Within RPBE, alpha-LiFeO2-type LiInO₂ is found to have an effective mass of electrons of 0.27 m₀.
Within PBEsol, a sheet of CsF is found to have an in-plane ⟨Y2D⟩ of 25.76 N/m.
Within HSE06@PBE, Ga2AlPAs2 in C2 (+2.25% biaxial strain in the (001) plane) is found to have a calculated lowest direct band-gap energy E_dir of 1.758 eV.
Within PET-OMat-S (machine-learned potential), CoNi₂CuAl₄ in Pmmm (uniaxial [001] strain of -1.5%) is found to have a volume per atom of 12.2 Å3/atom.
Within LAK, ordered Sc₀.₅Ga₀.₅N in R3̄m is found to have a calculated lowest direct band-gap energy E_dir of 3.462 eV.
Within PBE, Ga4N2PAs in Pm is found to have a calculated Eg of 0.00 eV.
Within LDA, ordered Ba₀.₅Ca₀.₅HfO₃ in P4mm (P4mm ordering, 33% unlike pairs) is found to have a volume per atom of 13.6 Å3/atom.
Mg₂OsH₆ in Fm3̄m was studied in SevenNet-0 (machine-learned potential) (remark: without LO-TO splitting), where its maximum zone-center phonon frequency (no LO-TO splitting) equals 2499 cm⁻¹.